Calculated properties

Formula; Symmetry; Functional; Result
In1 Pd4 Sr1; F-43m, #216; r2SCAN meta-GGA; "electrons per atom (filled shells, Pd 4d) 9.4; band centre from the Fermi level (filled shells, Pd 4d) -2.57 eV; electrons per atom (filled shells, In 5s) 1.5; band centre from the Fermi level (filled shells, In 5s) -5.02 eV; electrons per atom (filled shells, In 5p) 1.9; band centre from the Fermi level (filled shells, In 5p) -2.98 eV"
Ba1 Ca2 O5 Rh1; Immm, #71; r2SCAN meta-GGA; "electrons per atom (filled shells, Ba 5p) 5.9; band centre from the valence band top (filled shells, Ba 5p) -11.64 eV; electrons per atom (filled shells, Rh 4d) 7.0; band centre from the valence band top (filled shells, Rh 4d) -3.50 eV; electrons per atom (filled shells, O 2p) 5.2; band centre from the valence band top (filled shells, O 2p) -2.70 eV"
CaBe2Ge2-type CeIr2Si2; -; r2SCAN meta-GGA; "electrons per atom (filled shells, Ce 5d) 2.4; band centre from the Fermi level (filled shells, Ce 5d) -3.00 eV; electrons per atom (filled shells, Ce 4f) 1.1; band centre from the Fermi level (filled shells, Ce 4f) -0.66 eV; electrons per atom (filled shells, Ir 5d) 8.0; band centre from the Fermi level (filled shells, Ir 5d) -3.45 eV"
C11H11N3O7; P-1, #2; r²SCAN+rVV10; "electrons per atom (filled shells, C 2p) 2.4; band centre from the valence band top (filled shells, C 2p) -5.27 eV; electrons per atom (filled shells, H 1s) 0.6; band centre from the valence band top (filled shells, H 1s) -6.30 eV; electrons per atom (filled shells, O 2p) 4.6; band centre from the valence band top (filled shells, O 2p) -3.72 eV"
Bi1 Cl6 Cs1 Sn1; P312, #149; r²SCAN+rVV10; "electrons per atom (filled shells, Cs 5p) 6.0; band centre from the valence band top (filled shells, Cs 5p) -6.96 eV; electrons per atom (filled shells, Bi 6s) 2.0; band centre from the valence band top (filled shells, Bi 6s) -9.46 eV; electrons per atom (filled shells, Bi 6p) 1.8; electrons per atom (filled shells, Sn 5s) 2.0"
Ge3 Ir4 La2 P1; P-4m2, #115; r2SCAN meta-GGA; "electrons per atom (filled shells, La 5d) 2.2; band centre from the Fermi level (filled shells, La 5d) -3.04 eV; electrons per atom (filled shells, La 4f) 0.2; band centre from the Fermi level (filled shells, La 4f) -2.06 eV; electrons per atom (filled shells, Ir 5d) 8.0; band centre from the Fermi level (filled shells, Ir 5d) -3.10 eV"
Ni5Pt2Sb; Fmmm; r2SCAN meta-GGA; "electrons per atom (filled shells, Sb 5p) 3.6; band centre from the Fermi level (filled shells, Sb 5p) -5.45 eV"
Br6 Cr1 Sc1; P-31c, #163; r²SCAN+U+rVV10; "electrons per atom (filled shells, Sc 3d) 1.6; electrons per atom (filled shells, Cr 3d) 4.5; band centre from the valence band top (filled shells, Cr 3d) -2.05 eV; electrons per atom (filled shells, Br 4p) 5.4; band centre from the valence band top (filled shells, Br 4p) -1.66 eV"
Ba2 Ga1 Pd2; Immm, #71; r2SCAN meta-GGA; "electrons per atom (filled shells, Ba 5p) 6.0; band centre from the Fermi level (filled shells, Ba 5p) -13.95 eV; electrons per atom (filled shells, Pd 4d) 9.5; band centre from the Fermi level (filled shells, Pd 4d) -2.85 eV; electrons per atom (filled shells, Ga 4s) 1.5; band centre from the Fermi level (filled shells, Ga 4s) -6.01 eV"
Cl8 Cs3 Fe2; C2/m, #12; r²SCAN+U+rVV10; "electrons per atom (filled shells, Cs 5p) 6.0; band centre from the Fermi level (filled shells, Cs 5p) -7.73 eV; electrons per atom (filled shells, Fe 3d) 6.0; band centre from the Fermi level (filled shells, Fe 3d) -5.60 eV; electrons per atom (filled shells, Cl 3p) 5.7; band centre from the Fermi level (filled shells, Cl 3p) -3.02 eV"
Al5 Ba1 Ir2; Immm, #71; r2SCAN meta-GGA; "electrons per atom (filled shells, Ba 5p) 6.0; band centre from the Fermi level (filled shells, Ba 5p) -13.49 eV; electrons per atom (filled shells, Ir 5d) 8.3; band centre from the Fermi level (filled shells, Ir 5d) -3.27 eV; electrons per atom (filled shells, Al 3p) 2.2; band centre from the Fermi level (filled shells, Al 3p) -3.27 eV"
Cr1 O4 Tl1; Pnma, #62; r2SCAN meta-GGA; "electrons per atom (filled shells, O 2p) 4.7; band centre from the valence band top (filled shells, O 2p) -2.08 eV"
Hf3 N8 Sc1 Zr4; R-3m, #166; r2SCAN meta-GGA; "electrons per atom (filled shells, N 2p) 4.2; band centre from the Fermi level (filled shells, N 2p) -5.40 eV"
C13H24N2O; P2/c, #13; r²SCAN+rVV10; "electrons per atom (filled shells, N 2p) 3.9; band centre from the valence band top (filled shells, N 2p) -4.93 eV"
Am3 Si4; Immm, #71; r2SCAN meta-GGA; "electrons per atom (filled shells, Am 6d) 2.1; band centre from the Fermi level (filled shells, Am 6d) -2.87 eV; electrons per atom (filled shells, Am 5f) 6.6; band centre from the Fermi level (filled shells, Am 5f) -0.71 eV; electrons per atom (filled shells, Si 3p) 2.7; band centre from the Fermi level (filled shells, Si 3p) -3.41 eV"
CrFe; P4/nmm; r2SCAN meta-GGA; "electrons per atom (filled shells, Cr 3d) 5.1; band centre from the Fermi level (filled shells, Cr 3d) -2.04 eV; electrons per atom (filled shells, Fe 3d) 6.7; band centre from the Fermi level (filled shells, Fe 3d) -2.58 eV"
Cd1 Cs1 Tb1 Te3; Cmcm, #63; r²SCAN+rVV10; "electrons per atom (filled shells, Cs 5p) 6.0; band centre from the valence band top (filled shells, Cs 5p) -8.52 eV; electrons per atom (filled shells, Tb 5d) 1.9; electrons per atom (filled shells, Cd 4d) 10; band centre from the valence band top (filled shells, Cd 4d) -8.55 eV; electrons per atom (filled shells, Te 5s) 1.8"
Sb1 Sc1 Se3; P2_1/m, #11; r²SCAN+rVV10; "electrons per atom (filled shells, Sc 3d) 1.6; electrons per atom (filled shells, Sb 5s) 1.9; band centre from the valence band top (filled shells, Sb 5s) -8.79 eV; electrons per atom (filled shells, Sb 5p) 2.5; electrons per atom (filled shells, Se 4p) 4.6; band centre from the valence band top (filled shells, Se 4p) -3.02 eV"
Mg2Ag5; C2/c; r2SCAN meta-GGA; "electrons per atom (filled shells, Ag 4d) 9.9; band centre from the Fermi level (filled shells, Ag 4d) -5.09 eV"
Sc1 Sn4 V6; R-3m, #166; r2SCAN meta-GGA; "electrons per atom (filled shells, Sc 3d) 2.0; band centre from the Fermi level (filled shells, Sc 3d) -1.83 eV; electrons per atom (filled shells, V 3d) 4.0; band centre from the Fermi level (filled shells, V 3d) -1.55 eV; electrons per atom (filled shells, Sn 5s) 1.4; band centre from the Fermi level (filled shells, Sn 5s) -8.11 eV"
Ni14RhGa; Amm2; r2SCAN meta-GGA; "electrons per atom (filled shells, Ni 3d) 8.8; band centre from the Fermi level (filled shells, Ni 3d) -2.26 eV; electrons per atom (filled shells, Rh 4d) 8.4; band centre from the Fermi level (filled shells, Rh 4d) -3.21 eV; electrons per atom (filled shells, Ga 4s) 1.2; band centre from the Fermi level (filled shells, Ga 4s) -8.00 eV"
Hf4 In1 Ti1; C2/m, #12; r2SCAN meta-GGA; "electrons per atom (filled shells, Hf 5d) 3.1; band centre from the Fermi level (filled shells, Hf 5d) -1.50 eV; electrons per atom (filled shells, Ti 3d) 2.7; band centre from the Fermi level (filled shells, Ti 3d) -1.19 eV; electrons per atom (filled shells, In 5s) 1.1; band centre from the Fermi level (filled shells, In 5s) -6.51 eV"
La3ZnN; Pnma; r²SCAN+rVV10; "electrons per atom (filled shells, N 2p) 3.9; band centre from the Fermi level (filled shells, N 2p) -3.06 eV"
Ca2 Cu2 Sn1; C2/c, #15; r2SCAN meta-GGA; "electrons per atom (filled shells, Cu 3d) 9.8; band centre from the Fermi level (filled shells, Cu 3d) -3.15 eV; electrons per atom (filled shells, Sn 5s) 1.7; band centre from the Fermi level (filled shells, Sn 5s) -7.63 eV; electrons per atom (filled shells, Sn 5p) 4.1; band centre from the Fermi level (filled shells, Sn 5p) -2.42 eV"
O6 Ti1 Tl1 V1; P4_2nm, #102; r2SCAN meta-GGA; "electrons per atom (filled shells, Tl 6s) 0.7; band centre from the valence band top (filled shells, Tl 6s) -6.15 eV; electrons per atom (filled shells, Tl 6p) 0.6; band centre from the valence band top (filled shells, Tl 6p) -3.97 eV; electrons per atom (filled shells, Ti 3d) 1.9; band centre from the valence band top (filled shells, Ti 3d) -3.69 eV"
Pd5 Zn1; R32, #155; r2SCAN meta-GGA; "electrons per atom (filled shells, Pd 4d) 9.4; band centre from the Fermi level (filled shells, Pd 4d) -2.43 eV; electrons per atom (filled shells, Zn 3d) 10; band centre from the Fermi level (filled shells, Zn 3d) -6.85 eV"
Cl2 F6 Os1 Rb1; Pmmn, #59; r²SCAN+rVV10; "electrons per atom (filled shells, Rb 4p) 6.0; band centre from the valence band top (filled shells, Rb 4p) -9.04 eV; electrons per atom (filled shells, Os 5d) 5.0; band centre from the valence band top (filled shells, Os 5d) -4.34 eV; electrons per atom (filled shells, Cl 3p) 4.8; band centre from the valence band top (filled shells, Cl 3p) -3.17 eV"
Fe2 Pt1; Pnma, #62; r2SCAN meta-GGA; "electrons per atom (filled shells, Fe 3d) 6.6; band centre from the Fermi level (filled shells, Fe 3d) -3.01 eV; electrons per atom (filled shells, Pt 5d) 9.1; band centre from the Fermi level (filled shells, Pt 5d) -3.93 eV"
Bi1 F11 Y2; Ibam, #72; r2SCAN meta-GGA; "electrons per atom (filled shells, Y 4d) 0.9; band centre from the valence band top (filled shells, Y 4d) -2.45 eV; electrons per atom (filled shells, Bi 6s) 1.0; band centre from the valence band top (filled shells, Bi 6s) -8.82 eV; electrons per atom (filled shells, Bi 6p) 0.8; band centre from the valence band top (filled shells, Bi 6p) -4.48 eV"
Ca1 H1 Sb1 Zn1; P3m1, #156; r2SCAN meta-GGA; "electrons per atom (filled shells, H 1s) 1.6; band centre from the valence band top (filled shells, H 1s) -4.56 eV"
LiTlBiCl5; C2/c; r²SCAN+rVV10; "electrons per atom (filled shells, Cl 3p) 5.5; band centre from the valence band top (filled shells, Cl 3p) -1.70 eV"
C12H20N2O5; P-1; r²SCAN+rVV10; "electrons per atom (filled shells, C 2p) 2.7; band centre from the valence band top (filled shells, C 2p) -5.48 eV; electrons per atom (filled shells, H 1s) 0.6; band centre from the valence band top (filled shells, H 1s) -5.90 eV; electrons per atom (filled shells, O 2p) 4.8; band centre from the valence band top (filled shells, O 2p) -3.92 eV"